Calculated properties

At the HSE06 ΔSCF on r2SCAN+rVV10 geometries level, an O atom (bonded to C, and to Al of the surface) of intact adsorbed acetic acid on amorphous Al<sub>2</sub>O<sub>3</sub> with 7.2 F atoms/nm² (coverage 0.90 per nm²) (remark: its lab check passed, but had no case like this; one small patch, and a learned potential made the glass; the surface is metastable, as it has a lower form) shows an O 1s core-electron binding energy (CEBE) from the adsorbate-free substrate's vacuum level on a scale anchored to one measured line of 540.10 eV and a ΔE<sub>B</sub>(O 1s) relative to the substrate line of 2.38 eV. According to r2SCAN ΔSCF on r2SCAN+rVV10 geometries, an O atom (in C2H3O2; bonded to C, and to Si of the surface) of reacted acetic acid (split into C2H3O2 (on Si) and H (on O)) on dehydrated a-SiO<sub>2</sub> surface carrying free OH groups (1.4 per nm²) alongside strained, exposed Si atoms (coverage 0.69 per nm²) (remark: its lab check passed, but had no case like this; one small patch, and a learned potential made the glass; the surface is metastable, as it has a lower form; other products may be lower) has an O 1s core-electron binding energy (CEBE) from the adsorbate-free substrate's vacuum level on a scale anchored to one measured line of 539.16 eV, a ΔE<sub>B</sub>(O 1s) relative to the substrate line of 0.99 eV, an initial-state part of BE(O 1s) − BE(substrate O 1s) of 0.92 eV and an O 1s final-state shift vs. the substrate line of 0.07 eV. According to r2SCAN ΔSCF on r2SCAN+rVV10 geometries, a surface O atom (bonded to Hf, and to Hf of the adsorbate; level with the adsorbate-free surface's top heavy atom) beside the adsorbed product of the step O-HfCl3* + H2O → O-HfCl2(OH)* + HCl (earlier: HfCl4 binds at O-H and loses Cl as HCl) on OH-terminated amorphous HfO<sub>2</sub> (6.7 OH nm⁻²) (coverage 0.84 per nm²) (remark: its lab check passed, but had no case like this; one small patch, and a learned potential made the glass; the product may have lower forms) has an O 1s core-electron binding energy (CEBE) from the adsorbate-free substrate's vacuum level on a scale anchored to one measured line of 534.68 eV, a ΔE<sub>B</sub>(O 1s) relative to the substrate line of 0.33 eV, an initial-state part of BE(O 1s) − BE(substrate O 1s) of 0.03 eV and an O 1s final-state shift vs. the substrate line of 0.30 eV. According to r2SCAN ΔSCF on r2SCAN+rVV10 geometries, a surface O atom (bonded to Ga, Zn and In, and to Ga of the adsorbate; 1.8 Å below the adsorbate-free surface's top heavy atom) beside reacted GaMe3 (split into C2H6Ga (on O) and CH3 (on Ga)) on InGaZnO<sub>4</sub> (amorphous, bare surface) (coverage 0.86 per nm²) (remark: its lab check passed, but had no case like this; one small patch, and a learned potential made the glass; other products may be lower) has an O 1s core-electron binding energy (CEBE) from the adsorbate-free substrate's vacuum level on a scale anchored to one measured line of 536.67 eV, a ΔE<sub>B</sub>(O 1s) relative to the substrate line of 0.63 eV, an initial-state part of BE(O 1s) − BE(substrate O 1s) of 0.68 eV and an O 1s final-state shift vs. the substrate line of -0.05 eV.